When KIOF4 in No. 8 is calculated with G0W0 from r2SCAN (with r2SCAN's spin-orbit coupling added), the calculated least direct gap by G0W0 with spin-orbit coupling is 8.79 eV and the calculated excess of the least direct gap over the band gap by G0W0 with spin-orbit coupling is 0.08 eV.

When Cs2TeSe4 in No. 63 is calculated with G0W0 from r2SCAN (with r2SCAN's spin-orbit coupling added), the calculated least direct gap by G0W0 with spin-orbit coupling is 2.03 eV and the calculated excess of the least direct gap over the band gap by G0W0 with spin-orbit coupling is 0.05 eV.

We ran G0W0 from r2SCAN (with r2SCAN's spin-orbit coupling added) on PdBrCl in P21/c and found that its calculated least direct gap by G0W0 with spin-orbit coupling is 1.86 eV and its calculated excess of the least direct gap over the band gap by G0W0 with spin-orbit coupling is 0.03 eV.

When Li2MoO4 in Fd-3m is calculated with G0W0 from r2SCAN (with r2SCAN's spin-orbit coupling added), the calculated least direct gap by G0W0 with spin-orbit coupling is 6.69 eV and the calculated excess of the least direct gap over the band gap by G0W0 with spin-orbit coupling is 0.06 eV.

We ran G0W0 from r2SCAN (with r2SCAN's spin-orbit coupling added) on KAgHgTeSe in Cmc21 and found that its calculated least direct gap by G0W0 with spin-orbit coupling is 1.87 eV and its calculated excess of the least direct gap over the band gap by G0W0 with spin-orbit coupling is 0.00 eV.

We ran G0W0 from r2SCAN (with r2SCAN's spin-orbit coupling added) on Sr3P2S8 in No. 166 and found that its calculated least direct gap by G0W0 with spin-orbit coupling is 3.16 eV and its calculated excess of the least direct gap over the band gap by G0W0 with spin-orbit coupling is 0.00 eV.

When rubidium lanthanum sulfide (RbLaS2) in No. 166 is calculated with G0W0 from r2SCAN (with r2SCAN's spin-orbit coupling added), the calculated least direct gap by G0W0 with spin-orbit coupling is 4.31 eV and the calculated excess of the least direct gap over the band gap by G0W0 with spin-orbit coupling is 0.26 eV.

We ran G0W0 from r2SCAN (with r2SCAN's spin-orbit coupling added) on NaAgF4 in I4/mcm and found that its calculated least direct gap by G0W0 with spin-orbit coupling is 5.25 eV and its calculated excess of the least direct gap over the band gap by G0W0 with spin-orbit coupling is 0.07 eV.

We ran G0W0 from r2SCAN (with r2SCAN's spin-orbit coupling added) on RbSbSe2 in No. 2 and found that its calculated least direct gap by G0W0 with spin-orbit coupling is 2.68 eV and its calculated excess of the least direct gap over the band gap by G0W0 with spin-orbit coupling is 0.07 eV.